DFT results

When the reaction Ru(cyclo[C(CHCH3)CHCHCHCH])(EtCp)* → Ru(EtCp)* + cyclo[C(CHCH3)CHCHCHCH]* on Ru(10-11) is calculated with optB88-vdW//rev-vdW-DF2 (remark: this method puts whole depositions too far uphill), the energy of reaction with all species adsorbed separately is -0.73 eV.
When MoOCl2/MoSi2(110) (tetragonal phase, Mo/Si-terminated) is calculated with detailed balance with unit sticking on r²SCAN+rVV10//rev-vdW-DF2 (remark: the same calculation in rev-vdW-DF2 missed its lab check on binding energies), the log10 k_des (s⁻¹) at 200 °C is -28.4, the log10 k_des (s⁻¹) at 300 °C is -20.0 and the log10 k_des (s⁻¹) at 400 °C is -14.2.
When a Ge dangling bond (backed by three Ge) near the interface of SiO2 on Ge(001) (1.1 Å into the Ge from interface 2, total charge 0, reaction: Ge• + H2 → Ge-H + H) is calculated with r²SCAN + harmonic transition-state theory (remark: one path at one site in one model; a doubtful saddle; no saddle lies above both ends; only H's modes are counted; no tunnelling; not checked against measurements), the forward kinetic isotope effect, k_H/k_D, at 125 °C is 2.9 and the forward kinetic isotope effect, k_H/k_D, at 400 °C is 1.9.
We ran HSE06+rVV10 on r²SCAN+rVV10 geometries on single Rh atom on free-standing ML 1T-SnS2 with a top-bottom S vacancy pair at the shortest possible separation (as adsorbed, periodic sheet model with 46 atoms) and found that its highest occupied eigenvalue aligned to the electrostatic vacuum potential on the atom's side is -6.10 eV and its ε_LUMO relative to E_vac on the atom's side is -5.22 eV.
We ran r2SCAN on the Ni vacancy at the antiphase boundary on (110) in NiAl (Pm-3m) (with a shift of 1/2[1-11], after sliding sideways from the ideal structure) (remark: not checked against measurements; the reference site may not be converged) and found that its ΔE_seg (site adjacent to the fault plane, nearest position, negative = segregation favored) is 0.390 eV and its minimum segregation energy among sites near the fault, negative if attractive is -0.041 eV.
When the gas-phase dissociative electron attachment e⁻ + CH2=C=O → CHCO + H⁻ (parent molecule: ketene) is calculated with CCSD(T)//ωB97X-D3(BJ) (remark: not checked against measurements), the thermochemical onset at 0 K is 3.79 eV.
We ran LDA on Sc-doped m-HfO2 (P21/c), 6.25 cat% Sc, with 1.56% compensating O vacancies (in-plane lattice fixed to the polar phase's (001) plane at +2% biaxial strain, most stable orientation of this phase, one Hf30Sc2O63 special quasirandom structure) (remark: not checked against measurements) and found that its average low-frequency dielectric constant at constant strain is 17.1, its out-of-plane static dielectric constant at constant strain, long and twofold axes lying in the film plane is 19.4, its ε_∞ (mean) is 4.93, its lowest principal static κ at fixed strain is 14.6, its intermediate principal static dielectric constant at constant strain is 17.4 and its largest principal static ε_r at constant strain is 19.4.
When Hf-doped wurtzite Al0.75Sc0.25N with Hf on 6.25% of cation sites and charge-compensating vacancies on 2.08% of cation sites (fully relaxed, single Al32Sc12Hf3N48 SQS, single domain) is calculated with PBEsol (remark: not checked against measurements), the elastic stiffness C11 is 288 GPa, the elastic stiffness C12 is 151 GPa, the elastic stiffness C13 is 127 GPa, the elastic stiffness C33 is 192 GPa and the elastic stiffness C44 is 101 GPa.